{"compound": "adsorbate-free Ru(0001)", "system": "O atom (in MoO2; bonded to Mo, and to Ru of the surface) of the adsorbed product of the step MoO2Cl* → MoO2* + Cl* (earlier: MoO2Cl2 dissociates at its bond to Cl), coverage 0.99 per nm²", "method": "r²SCAN ΔSCF on r²SCAN+rVV10 geometries", "remark": "not checked against measurements; the product may have lower forms", "O 1s BE shift (after adding the work function of the surface without adsorbates, reference: O attached to Mo in MoO₂Cl₂ vapor) [eV]": -3.93, "ΔBE_initial(O 1s) vs. O bonded to Mo in MoO₂Cl₂(g), with Φ of the adsorbate-free surface added [eV]": -0.85, "final-state relaxation contribution to the O 1s chemical shift from oxygen bonded to molybdenum in the free MoO₂Cl₂ molecule, vacuum-referenced by adding the adsorbate-free surface's work function [eV]": -3.08}
{"compound": "amorphous SiN:H containing 20 at.% hydrogen (modeled as Si₄₄N₆₂H₂₆)", "system": "reaction Si-H + H2S → Si-SH + H2 of one molecule with one Si-H bond, at one 1.47 Å bond picked as typical, with the attacked Si bonded to 1 H and 3 N, and the leaving H to 1 Si", "method": "transition-state theory on r²SCAN+rVV10", "remark": "not checked against measurements; the glass is a bond-switching model; other bonds change too; leaves out any barrier to the bond's final parting; no tunnelling or back reaction", "log10(A/s⁻¹) at 25 °C (ZPE term included in A)": 14.2, "log10 of the rate constant in s⁻¹ from the pre-reaction complex at 400 °C": 1.2, "log₁₀ of the pseudo-first-order rate constant per bond in s⁻¹, in equilibrium with gas at 1 bar and 400 °C": -10.5, "log10(A/s⁻¹) at 400 °C (ZPE term included in A)": 13.6, "log10 of the rate constant in s⁻¹ from the pre-reaction complex at 900 °C": 6.3, "log₁₀ of the pseudo-first-order rate constant per bond in s⁻¹, in equilibrium with gas at 1 bar and 900 °C": -3.8}
{"compound": "an adatom of N on free-standing monolayer 2H-WS2", "method": "r²SCAN+rVV10+SOC", "remark": "the same atoms are lower as another defect; such values missed their lab check", "trap level Et − Ev (+/0) [eV]": -0.07, "donor ionization energy (+/0) [eV]": 1.78, "(+1/0) transition level referenced to vacuum [eV]": -5.79, "acceptor ionization energy (0/−) [eV]": 1.11, "trap depth Ec − Et (0/−) [eV]": 0.60, "(0/-1) transition level referenced to vacuum [eV]": -4.61}
{"compound": "a-Al₂O₃ (7.2 OH/nm²)", "system": "reaction O-H* + MoO2Cl2 → O-MoO2Cl* + HCl at a full inhibitor layer of isopropanol (bound by iPrOH + OH* → C3H7O* + H2O; 3.6 per nm²), less one molecule per cell,, 1.11 nm² cell", "method": "r²SCAN+rVV10", "remark": "one patch of a glass that a learned potential made; the slab has a lower form", "H–Cl distance between the reacting atoms in the transition state [Å]": 1.47, "Mo–O distance between the reacting atoms in the transition state [Å]": 1.95, "O–H distance between the reacting atoms in the transition state [Å]": 1.31, "Mo–Cl distance between the reacting atoms in the transition state [Å]": 2.85}
{"compound": "aqueous conversion of [Sr(C2H4O7P2)(H2O)5]²⁻ (distorted square antiprismatic, singlet, ligand bound by 1 alcohol OH and 2 phosphoryl O, protonated at coordinated alcohol O) to [Sr(C2H5O7P2)(OH)(H2O)6]²⁻ (square antiprismatic, singlet, ligand bound by 1 phosphoryl O, protonated at alcohol O and phosphoryl O)", "system": "balanced by liquid water; ligand, in any protonation state: 1-hydroxyethane-1,1-diphosphonate", "method": "LC-ωPBE-D3(BJ)/SMD//B3LYP-D4 with no outer waters", "remark": "not checked against measurements", "standard Gibbs energy change at 25 °C [kJ mol⁻¹]": 49.4}
{"compound": "ordered Hf₀.₅Zr₀.₅O₂", "space_group": "Pc", "system": "defect pair of carbon substituting for oxygen and an oxygen-site vacancy, polar orthorhombic phase, Hf and Zr in alternate (001) planes, charge +1, spin 1/2, on the O site with 2 Hf and 2 Zr at a mean 2.19 Å and the O site with 2 Hf and 2 Zr at a mean 2.19 Å, about C1 symmetry, nucleus: Zr with 6 O at 2.06 to 2.28 Å and 1 C at 2.32 Å, 2.32 Å from the atom with the most spin", "method": "DD-PBE0 on HSE06 geometries", "remark": "this charge is never the stable one; the isotropic part lacks core polarization", "b(⁹¹Zr) (axial hf coupling, A∥ = a + 2b) [MHz]": -7.43}
{"compound": "gaseous CoH2F", "system": "name: fluorodihydridocobalt", "method": "B2GP-PLYP-D3(BJ)//ωB97X-D3(BJ)", "remark": "not checked against measurements; the double hybrid and the other functionals disagree; a ground state's spin is unsure; a species has a lower, rearranged form", "vertical IP [eV]": 10.73}
{"compound": "fcc Cu Σ19(331)[11̄0] STGB containing a solute Co atom", "system": "one solute atom per 1.11 nm²", "method": "RPBE", "remark": "only its sign in r2SCAN was checked against measurements", "Rice-Wang embrittlement energy per solute atom, signed negative for embrittlers and positive for cohesion enhancers, solute at its lowest-energy site on either fracture surface [eV]": 0.00}
{"compound": "pair of neutral He and Ir atoms in vacuum", "system": "lowest electronic state found, classical scattering by the repulsive part of the potential, by centre-of-mass energy", "method": "scalar-relativistic ωB97M-V", "remark": "not checked against measurements", "momentum-transport cross section for collisions at 100 eV [Å²]": 1.67, "momentum-transport cross section for collisions at 300 eV [Å²]": 0.907, "momentum-transport cross section for collisions at 1000 eV [Å²]": 0.398, "momentum-transport cross section for collisions at 3000 eV [Å²]": 0.160}
{"compound": "bare Si(100), with buckled dimers (p(2×2))", "system": "O atom (bonded to C; 4.2 Å above the adsorbate-free surface's top heavy atom; one of 3 alike) of intact adsorbed Mo(CO)6, coverage 0.85 per nm²", "method": "HSE06 ΔSCF on r²SCAN+rVV10 geometries", "remark": "not checked against measurements; at best metastable, as a reacted form is lower; less sure, as electrons probably drifted into a level that the hole pulls down", "core-level O 1s binding-energy shift (relative to O bonded to C in gaseous hexacarbonylmolybdenum) [eV]": -1.13}
{"compound": "gas-phase dissociation TiCpMe2⁺ → TiCpMe + CH3⁺", "method": "ωB97M-V//ωB97X-D3(BJ)", "remark": "not checked against measurements", "dissociation energy at 0 K [eV]": 5.45}
{"compound": "cobalt monosilicide (CoSi)", "space_group": "P2₁3", "system": "freestanding 0.66-nm-thick (100)-oriented thin film, 12 atomic layers, both faces Co/Si-terminated and cut 0.87 Å above the next Co/Si layer, with 5.2 N atoms/nm² adsorbed in an ordered layer on the top face, 300 K, current along the more conductive in-plane <100> axis", "method": "r2SCAN", "remark": "not checked against measurements; magnetic here, unlike the bulk, perhaps spuriously; functionals differ widely on its moments", "ballistic-limit G/W [G₀/nm]": 2.25, "area-normalized ballistic conductance [×10¹⁵ S/m²]": 0.265, "ballistic conductance per unit area normalised by its bulk value": 4.04, "relative conductivity σ/σ_bulk (constant-τ approximation, same τ for both)": 5.81, "majority-spin fraction of the ballistic conductance [%]": 72, "ballistic conductance normalized to the clean-film value in the same crystallographic direction": 0.653}